First-principles data

| Formula | Space group | System | Theory | Remark | Axial hyperfine parameter b of ⁹¹Zr (defined by A∥ = a + 2b) [MHz] |
|---|---|---|---|---|---|
| monoclinic ZrO2 | P21/c | Ta on Zr's site, charge 0, spin 1/2, about C1 symmetry, nucleus: Zr with 7 O at 2.06 to 2.27 Å, 3.47 Å from the atom with the most spin | PBEsol on HSE06 geometries | hardly checked against measurements for such a metal; the isotropic part lacks core polarization | -1.04 |
| zircon (ZrSiO4) | - | silicon–oxygen divacancy, charge -3, spin 1/2, about Cs symmetry, nucleus: Zr with 7 O at 2.00 to 2.36 Å, 3.71 Å from the atom with the most spin | PBEsol on HSE06 geometries | hardly checked against measurements for such a metal; the orbital term is left out, and may be large; the isotropic part lacks core polarization | -9.47 |
| Hf1 O4 Zr1 | Pc | complex formed by an yttrium dopant on a hafnium site and a tantalum dopant on a hafnium site, polar orthorhombic phase, Hf and Zr in alternate (001) planes, charge +1, spin 1/2, about C1 symmetry, nucleus: Zr with 7 O at 2.04 to 2.26 Å, 3.13 Å from the atom with the most spin | DFT-HSE06 | a lower, rearranged state exists; the isotropic part lacks core polarization | -0.29 |
| cubic Y2O3 | Ia-3 | Si on Y's site next to Zr on Y's site, charge +1, spin 1/2, on the Y site with 6 O at a mean 2.28 Å and the Y site with 6 O at a mean 2.28 Å, about C1 symmetry, nucleus: Zr with 6 O at 2.05 to 2.76 Å, part of the defect and with the most spin | r2SCAN on HSE06 geometries | hardly checked against measurements for such a metal; this charge is never the stable one; the orbital term is left out, and may be large; the isotropic part lacks core polarization; in a test radical the isotropic part was over 25% off the all-electron value | -11.6 |